Calculated properties

clean (0001) surface of cobalt, MoO2Cl2 adsorbed on a full inhibitor layer of acetylacetone (enol) (bound by Hacac → C5H7O2* + ½ H2; 2.7 per nm²), less one molecule per cell,, 1.47 nm² surface unit cell, gas-phase pressure of 10 Pa / transition-state theory on r²SCAN+rVV10 (remark: not checked against measurements; with estimated vibrations) / log10 of the equilibrium fractional coverage by the intact molecule, ignoring reactions (400 °C) 0.0
bare Cu(111), RuO4 adsorbed on a full inhibitor layer of hexanethiol (bound by HexSH → C6H13S* + ½ H2; 6.1 per nm²), 1.48 nm² cell, gas at 10 Pa / transition-state theory on optB88-vdW//r²SCAN+rVV10 (remark: not checked against measurements; the adsorbed precursor has a lower state, perhaps behind a barrier; with estimated vibrations) / log10 of the equilibrium fractional coverage by the intact molecule, ignoring reactions (250 °C) -4.7
β-phase Si3N4(0001) covered by 6.0 OH and 6.0 NH per nm², Hf(NO3)4 adsorbed, 1.50 nm² surface unit cell, gas-phase pressure of 10 Pa / transition-state theory on ωB97M-V//r²SCAN+rVV10 (remark: not checked against measurements; includes a surface proton's move; the slab has a lower form) / log10 of the equilibrium fractional coverage by the intact molecule, ignoring reactions (250 °C) 0.0
a-InGaZnO4 with an OH site density of 6.9 sites/nm², tetrakis(dimethylamido)hafnium adsorbed, 1.16 nm² surface unit cell, gas-phase pressure of 10 Pa / transition-state theory on HSE06-D3(BJ)//r²SCAN+rVV10 (remark: not checked against measurements; a lower, reacted state exists; one patch of a glass that a learned potential made; the slab has a lower form) / log10 of the equilibrium fractional coverage by the intact molecule, ignoring reactions (250 °C) 0.0
bare W(110), tricarbonyl(trimethylenemethane)ruthenium adsorbed on a full inhibitor layer of butanal (bound by butanal → C4H7O* + ½ H2; 4.0 per nm²), 1.48 nm² cell, gas at 10 Pa / transition-state theory on r²SCAN+rVV10 (remark: not checked against measurements; with estimated vibrations) / log10 of the equilibrium fractional coverage by the intact molecule, ignoring reactions (250 °C) -10.2
clean (0001) surface of ruthenium, (2,4-dimethylpentadienyl)(ethylcyclopentadienyl)ruthenium adsorbed on a full inhibitor layer of butanal (bound by butanal → C4H7O* + ½ H2; 3.8 per nm²), 1.57 nm² surface unit cell, gas-phase pressure of 10 Pa / transition-state theory on optB88-vdW//r²SCAN+rVV10 (remark: not checked against measurements; with estimated vibrations) / log10 of the equilibrium fractional coverage by the intact molecule, ignoring reactions (250 °C) -7.6
clean (110) surface of molybdenum, MoCl5 adsorbed on a full inhibitor layer of 2,2,6,6-tetramethyl-3,5-heptanedione (enol) (bound by Hthd → C11H19O2* + ½ H2; 1.3 per nm²), less one molecule per cell,, 1.54 nm² surface unit cell, gas-phase pressure of 10 Pa / transition-state theory on r²SCAN+rVV10 (remark: not checked against measurements; with estimated vibrations) / log10 of the equilibrium fractional coverage by the intact molecule, ignoring reactions (400 °C) 0.0
a-Al2O3 with an OH site density of 7.2 sites/nm², Mo(CO)6 adsorbed on a full inhibitor layer of butyl(dimethylamino)dimethylsilane (bound by SiMe2(nBu)(NMe2) + H* → SiC6H15* + C2H7N; 2.7 per nm²), less one molecule per cell,, 1.11 nm² surface unit cell, gas-phase pressure of 10 Pa / transition-state theory on optB88-vdW//r²SCAN+rVV10 (remark: not checked against measurements; one patch of a glass that a learned potential made; the reference layer relaxed to a lower form; the slab has a lower form; with estimated vibrations) / log10 of the equilibrium fractional coverage by the intact molecule, ignoring reactions (250 °C) -7.1
a-Ta2O5 with an OH site density of 4.7 sites/nm², tetrakis(dimethylamido)hafnium adsorbed, 1.27 nm² surface unit cell, gas-phase pressure of 10 Pa / transition-state theory on rev-vdW-DF2//r²SCAN+rVV10 (remark: not checked against measurements; one patch of a glass that a learned potential made; the slab has a lower form) / log10 of the equilibrium fractional coverage by the intact molecule, ignoring reactions (250 °C) -2.6
a-HfO2 with an OH site density of 6.7 sites/nm², imidazole adsorbed, 1.19 nm² surface unit cell, gas-phase pressure of 10 Pa / transition-state theory on ωB97M-V//r²SCAN+rVV10 (remark: not checked against measurements; one patch of a glass that a learned potential made) / log10 of the equilibrium fractional coverage by the intact molecule, ignoring reactions (250 °C) 0.0
a-SiO2 with an OH site density of 4.1 sites/nm², H2O adsorbed on a full inhibitor layer of (dimethylamino)trimethylsilane (bound by SiMe3(NMe2) + H* → SiC3H9* + C2H7N; 2.8 per nm²), 1.45 nm² surface unit cell, gas-phase pressure of 10 Pa / transition-state theory on r²SCAN+rVV10 (remark: this method missed its lab check on layers' densities and losses; one patch of a glass that a learned potential made; the slab has a lower form) / log10 of the equilibrium fractional coverage by the intact molecule, ignoring reactions (250 °C) -6.1
amorphous TiO2 with 4.1 OH per nm², HfCl4 adsorbed on a full inhibitor layer of butylphosphonic acid (bound by BuPO3H2 + OH* → PC4H10O3* + H2O; 3.4 per nm²), less one molecule per cell,, 1.46 nm² cell, gas at 10 Pa / transition-state theory on r²SCAN+rVV10 (remark: not checked against measurements; a better pose may have been missed; one patch of a glass that a learned potential made; the reference layer relaxed to a lower form; with estimated vibrations) / log10 of the equilibrium fractional coverage by the intact molecule, ignoring reactions (250 °C) -0.4
bare TiN(100) slab, tricarbonyl(trimethylenemethane)ruthenium adsorbed on a full inhibitor layer of 3-hexyne (bound by hexyne → C6H9* + ½ H2; 2.8 per nm²), less one molecule per cell,, 1.78 nm² surface unit cell, gas-phase pressure of 10 Pa / transition-state theory on r²SCAN+rVV10 (remark: not checked against measurements; its electronic state is in doubt; with estimated vibrations) / log10 of the equilibrium fractional coverage by the intact molecule, ignoring reactions (250 °C) -7.2
amorphous MoO3 with 4.1 OH per nm² (a model of molybdenum's native oxide), tricarbonyl(trimethylenemethane)ruthenium adsorbed on a full inhibitor layer of acetic acid (bound by AcOH + OH* → C2H3O2* + H2O; 4.1 per nm²), 1.46 nm² cell, gas at 10 Pa / transition-state theory on optB88-vdW//r²SCAN+rVV10 (remark: not checked against measurements; a structure isn't fully relaxed; one patch of a glass that a learned potential made; the reference layer relaxed to a lower form; with estimated vibrations) / log10 of the equilibrium fractional coverage by the intact molecule, ignoring reactions (250 °C) -7.3
bare Si(100), with buckled dimers (p(2×2)), (tert-butyl)phosphine adsorbed, 1.18 nm² cell, gas at 10 Pa / transition-state theory on rev-vdW-DF2//r²SCAN+rVV10 (remark: this method missed its lab check on desorption) / log10 of the equilibrium fractional coverage by the intact molecule, ignoring reactions (250 °C) 0.0
native copper oxide modeled as Cu2O(100) with 5.6 bridging OH nm⁻², trichloro(cyclopentadienyl)hafnium adsorbed, 1.43 nm² surface unit cell, gas-phase pressure of 10 Pa / transition-state theory on optB88-vdW//r²SCAN+rVV10 (remark: not checked against measurements; includes a rearrangement of the surface) / log10 of the equilibrium fractional coverage by the intact molecule, ignoring reactions (250 °C) -3.2
hydroxylated monoclinic ZrO2(-111), with 4.5 bridging OH per nm², H2 adsorbed on a full inhibitor layer of butanal (bound by butanal + H* → C4H9O*; 3.0 per nm²), 1.33 nm² cell, gas at 10 Pa / transition-state theory on optB88-vdW//r²SCAN+rVV10 (remark: r2SCAN+rVV10 missed its lab check on layers' densities and losses; the reference surface relaxed to a lower form) / log10 of the equilibrium fractional coverage by the intact molecule, ignoring reactions (250 °C) -7.8